Calculated properties

[GAM] TlCO2H [Pnna, No. 52], (001) slab, 5.8 Å thick film: electron affinity = 3.5 eV